DFT results

amorphous 2:1:3 indium-gallium-zinc oxide, Zn atom (bonded to 4 O; 3.19 Å from the defect) at interstitial H (charge +1; as a hydroxyl; nearest metals Zn at 2.2 Å, Zn at 2.4 Å, Zn at 2.4 Å, Zn at 2.5 Å and Zn at 3.2 Å) by LAK on r2SCAN geometries (remark: such values missed their lab check; a learned potential made the glass; includes a lasting rearrangement of the glass) → ⁶⁷Zn quadrupole coupling constant (C_Q) -14.5 MHz